Computed values

Cs2Pt4AuP2 [Cmmm]
functional: r2SCAN+rVV10
density: 10.23 g/cm³
energy above competing phases: 32 meV/atom
cohesive energy: 4.60 eV/atom
states at Fermi level: 0.20 per eV per atom

Ge2 Ru5 Ti3 [R-3m]
functional: r²SCAN
density: 9.49 g/cm³
cohesive energy: 6.11 eV/atom

Bi2 Cu1 Se4 Tl1 [R3m]
functional: r²SCAN
density: 7.56 g/cm³
energy above competing phases: 22 meV/atom
cohesive energy: 2.98 eV/atom

Pt3 Zn1 [P2/m]
functional: r²SCAN
density: 18.26 g/cm³
energy above competing phases: 38 meV/atom
cohesive energy: 4.95 eV/atom
states at Fermi level: 0.76 per eV per atom

Ag1 Cl4 Cu1 Zn1 [I-4]
functional: r²SCAN
density: 3.77 g/cm³
energy above competing phases: 25 meV/atom
cohesive energy: 2.82 eV/atom

K1 Pt2 Si1 [P-3m1]
functional: r²SCAN
density: 7.87 g/cm³
cohesive energy: 4.62 eV/atom
states at Fermi level: 0.30 per eV per atom

Li1 Mn1 O4 [Cmcm]
functional: r2SCAN+rVV10
density: 3.04 g/cm³
energy above competing phases: 157 meV/atom
cohesive energy: 4.28 eV/atom

N5 Rb1 Zr4 [P6_3mc]
functional: r2SCAN+rVV10
density: 6.34 g/cm³
energy above competing phases: 13 meV/atom
cohesive energy: 6.60 eV/atom
states at Fermi level: 0.16 per eV per atom